tetragonal InTe (I4/mcm), P substituting for Te, 1 in 16
functional: DFT-PBEsol
remark: doubtful: it includes the strain energy of another functional's geometry
substitution energy: 0.92 eV

tetragonal ScNbAs (P4/nmm), Hf replacing Sc ($\mathrm{Hf_{Sc}}$), substitution level 1/8
functional: r2SCAN-L
remark: doubtful: it includes the strain energy of another functional's geometry
substitution energy: 0.47 eV

tetragonal Ca$_2$IrCuN (P4/mmm), Ru replacing Ir ($\mathrm{Ru_{Ir}}$), substitution level 1/6
functional: DFT-r2SCAN
substitution energy: 0.64 eV

fergusonite lutetium niobate, Pb replacing Lu ($\mathrm{Pb_{Lu}}$), substitution level 1/4
functional: DFT-r2SCAN
substitution energy: 8.28 eV

K2CN2 (C2/m), Ba substituting for K, 1 in 14
functional: r2SCAN+rVV10
substitution energy: 1.02 eV

monoclinic Hf$_3$S$_4$Te$_2$ (C2/m), Bi replacing Hf ($\mathrm{Bi_{Hf}}$) (5-fold site), substitution level 1/9
functional: rev-vdW-DF2
substitution energy: 3.96 eV

cubic double perovskite Ba$_2$CaReO$_6$, Rb replacing Ba ($\mathrm{Rb_{Ba}}$), substitution level 1/8
functional: r2SCAN+SOC
substitution energy: 2.08 eV

tetragonal LaRu$_2$In$_2$B (P4/mmm), Ga replacing B ($\mathrm{Ga_{B}}$), substitution level 1/4
functional: r2SCAN+SOC
substitution energy: -0.12 eV

orthorhombic magnesium heptaboride (Imma), Hg replacing B ($\mathrm{Hg_{B}}$) (site 1 of 5), substitution level 1/28
functional: DFT-r2SCAN
substitution energy: 7.65 eV

monoclinic Pt$_3$Si (C2/m), Mn replacing Si ($\mathrm{Mn_{Si}}$), substitution level 1/8
functional: DFT-PBEsol
substitution energy: 1.62 eV

hexagonal niobium diboride, In replacing Nb ($\mathrm{In_{Nb}}$), substitution level 1/8
functional: TPSS
remark: doubtful: it includes the strain energy of another functional's geometry
substitution energy: 5.55 eV

zinc blende lithium bromide, Te replacing Br ($\mathrm{Te_{Br}}$), substitution level 1/27
functional: DFT (LDA)
remark: doubtful: it includes the strain energy of another functional's geometry
substitution energy: 3.83 eV

2H-copper(I) aluminate, Se replacing O ($\mathrm{Se_{O}}$), substitution level 1/16
functional: DFT-r2SCAN
remark: doubtful
substitution energy: 6.08 eV

monoclinic Zr$_5$TaSb$_2$ (C2/c), Pb replacing Sb ($\mathrm{Pb_{Sb}}$), substitution level 1/8
functional: DFT-r2SCAN
substitution energy: 1.20 eV

Ruddlesden-Popper Sr$_3$Fe$_2$O$_7$, N replacing O ($\mathrm{N_{O}}$) (site 1 of 3), substitution level 1/28
functional: BEEF-vdW
remark: doubtful: it includes the strain energy of another functional's geometry
substitution energy: 4.23 eV

rhombohedral MgVI$_4$ (R$\bar{3}$m), Ba replacing Mg ($\mathrm{Ba_{Mg}}$), substitution level 1/4
functional: MACE-MPA-0+D3(BJ) (machine-learned potential)
substitution energy: -0.90 eV

Ta$_2$GaC MAX phase, Ag replacing Ta ($\mathrm{Ag_{Ta}}$), substitution level 1/16
functional: OFR2
remark: doubtful: it includes the strain energy of another functional's geometry
substitution energy: 2.98 eV

Sr2ZnS3 (Pnma), Bi substituting for Zn, 1 in 8
functional: DFT-PBEsol
substitution energy: 3.45 eV

orthorhombic Ba$_4$Ti$_3$O$_{10}$ (Fmm2), H replacing O ($\mathrm{H_{O}}$) (site 2 of 4), substitution level 1/20
functional: DFT-PBEsol
substitution energy: 4.10 eV

monoclinic Cd$_3$Hg$_4$ZnS$_8$ (Pm), Ga replacing Cd ($\mathrm{Ga_{Cd}}$) (site 3 of 3), substitution level 1/6
functional: SevenNet-l3i5 (machine-learned potential)
substitution energy: 0.07 eV

VNiGa (P-6m2), Pb substituting for Ga, 1 in 12
functional: DFT-HSE06
substitution energy: 2.23 eV

wurtzite-stannite copper zinc silicon selenide, B incorporated on the Zn sublattice, 1 in every 4 substituted
functional: DFT-HSE06
remark: doubtful: it includes the strain energy of another functional's geometry
substitution energy: 3.76 eV

monoclinic Cu$_2$HgGeS$_3$Se (Cm), Te replacing Se ($\mathrm{Te_{Se}}$), substitution level 1/4
functional: DFT (LDA)
remark: doubtful: it includes the strain energy of another functional's geometry
substitution energy: 0.58 eV

cubic Ca$_2$AuAg (Fm$\bar{3}$m), Pd replacing Au ($\mathrm{Pd_{Au}}$), substitution level 1/8
functional: DFT-HSE06
substitution energy: -0.06 eV